First-principles data

| crystal | system | functional | remark | transition level above valence band of 4H-SiC (0/-1) [eV] |
|---|---|---|---|---|
| interstitial C near the interface of nitrided SiO2 on the polar faces of 4H-SiC | 0.6 Å into the amorphous SiO2 from interface 2, the C face, (000-1), of 4H-SiC against nitrided SiO2, bonded to 1 C + 1 O at charge +2, bonded to 1 C + 1 O + 1 Si at charge -2 | HISS | one site in one model; includes a wider rearrangement of the stack; the defect moves or rebonds away from this site; the same calculation in HSE06 missed its lab check | 3.50 |